First-principles data

r²SCAN+rVV10 gives the band of the bend of OH bonded to two Hf (the 2nd highest in wavenumber of 3 such; one mode per cell) at the reacting site after the step O-H* + SiMe3(NMe2) → O-SiMe3* + HNMe2 on hydroxylated monoclinic HfO₂(001) (bridging OH density 7.6 nm⁻²) (cell area 1.1 nm²) (remark: not checked against measurements; the product may have lower forms) an IR intensity per cell with the field normal to the surface of 0.0 km/mol. DFT-LDA gives Be and Ge co-doped wurtzite AlN (25% and 25% of cation sites, respectively) (relaxed lattice parameters and positions (zero stress), one Al₂₄Be₁₂Ge₁₂N₄₈ SQS, no configurational averaging) (remark: the same calculation in HSE06 missed its lab check) a calculated band gap E_g (counting any defect levels) of 2.8 eV.